DFT-HSE06 run on KBa2Nb3O10 [Cmcm] finished: calculated band gap = 2.78 eV
DFT-r2SCAN run on ZrV2H6 [No. 139] finished: average volume per atom = 7.4 Å^3/atom